First-principles data

| compound | method | remark | migration energy barrier [eV] | binding energy to the trap [eV] |
|---|---|---|---|---|
| H in the Rh matrix with 25 ppm Ir solute at −1 GPa and a temperature of 150 °C | GGA-PBE | positive pressure is hydrostatic tension | 0.488 | -0.0127 |